Compound	Case	Theory	Remark	Interatomic distance between bonded Sb and Cl atoms [Å]	Interatomic distance between bonded Sb and S atoms [Å]	d(Sb–O_surf) [Å]	z − z(top heavy atom of the adsorbate-free surface) [Å]
hydroxylated α-cristobalite SiO2(101) (single silanols, 4.9 OH/nm²)	Sb atom (in ClHSSb; bonded to Cl and S, and to O of the surface) of the adsorbed product of the step O-SbCl2* + H2S → O-SbCl(SH)* + HCl (earlier: SbCl3 binds at O-H and loses Cl as HCl), adsorbed at a surface density of 0.61 × 10¹⁴ per cm²	r2SCAN+rVV10	the product may have lower forms	2.36	2.43	1.96	1.3